Task: estimate the optB88-vdW//r2SCAN+rVV10 result for the reaction [C2H3O2]* + HfCpCl3 → Cl* + [C2H3O2]Hf(C5H5)Cl2* (HfCpCl3 = trichloro(cyclopentadienyl)hafnium) at a full inhibitor layer of acetic acid (bound by AcOH + OH* → C2H3O2* + H2O; 6.7 per nm²), less one molecule per cell, on amorphous HfO2 surface with an OH density of 6.7 nm⁻² (1.19 nm² cell) (remark: not checked against measurements; an unconfirmed saddle; one patch of a glass that a learned potential made; other bonds change too).
Answer: transition-state energy (relative to the separated reactants) 0.02 eV and activation barrier (from the adsorbed state) 1.24 eV